First-principles data

formula, symmetry, functional, remark, bulk modulus [GPa]
AsCaLi, "P4/nmm, no. 129", GGA-PBEsol, -, 47
Ni5Pt3, "P4/mmm, no. 123", MEAM (force field), -, 214
Ba2Ag5BiS6, C2/m, MACE-MPA-0 (machine-learned potential), -, 52
La2O6PbSn, "R3, no. 146", MACE-MPA-0 (machine-learned potential), -, 101
Mo4S2Te5Se, Pm, rVV10, -, 43
ordered LiGaSe0.5Te1.5, "C2, no. 5", MACE-MPA-0+D3(BJ) (machine-learned potential), -, 36
MgZnLa2Sn2, Immm, r²SCAN, -, 55
Cr2GaN, "R3m, no. 160", GGA-PBEsol, -, 194
Ba3Au4, Immm, MACE-MPA-0 (machine-learned potential), -, 35
AlIrMgRh, "F-43m, no. 216", PET-OMat-S (machine-learned potential), -, 171
B6Ta2W, "R-3m, no. 166", GGA-PBEsol, -, 318
AlAsGa3N3, "Pm, no. 6", PET-OMAD-S (machine-learned potential), -, 133
AgAuPdSc, "I-4m2, no. 119", PET-MAD-S 1.6 (machine-learned potential), doubtful: it relaxed to a cell whose proportions differ from the given one's by over 8%, 113
BaCuPS4, "I-4, no. 82", PET-OMat-S (machine-learned potential), -, 32
ordered KInI0.5Br2.5, "P1, no. 1", PET-OMAD-S+D3(BJ) (machine-learned potential), doubtful: it relaxed to a cell whose proportions differ from the given one's by over 8%, 19
BGa2Mn2Y2, "C2/m, no. 12", GGA-PBEsol, -, 119
BiN2SnTi4, "P-6m2, no. 187", MACE-MPA-0 (machine-learned potential), -, 125
Co2Pd3, "R-3m, no. 166", MEAM (force field), -, 216
Ba3ScAlBi4, Cm, SevenNet-l3i5 (machine-learned potential), -, 28
ordered Fe3Ga0.5Al0.5, "P4/mmm, no. 123", MACE-MPA-0 (machine-learned potential), -, 151
ClI3Na2Sn, "Amm2, no. 38", GGA-PBEsol, -, 13
La5SiTe4, "I4/m, no. 87", MACE-MPA-0 (machine-learned potential), -, 52
ordered InSn0.5Ge0.5Te2, "P2/m, no. 10", HSE, -, 46
CaRh5Y4, "P4/mmm, no. 123", GGA-PBEsol, -, 107
CGe3Si2, "I-4m2, no. 119", GGA-PBEsol, -, 98
CN3Nb2Ti2, "P4/mmm, no. 123", GGA-PBEsol, -, 311
AgB2CuS4, "I-4, no. 82", r²SCAN, -, 110
HRhS2, Pmn21, MACE-MPA-0+D3(BJ) (machine-learned potential), -, 37
Co3Cu5, "R-3m, no. 166", GGA-PBEsol, -, 188
RbCdInIBr5, P1, MACE-MPA-0+D3(BJ) (machine-learned potential), -, 12
ordered Cd0.5Zn0.5SiAs2, "I-4, no. 82", PET-OMat-S (machine-learned potential), -, 62
CoCuFeGe2, "Pmma, no. 51", HSE, -, 189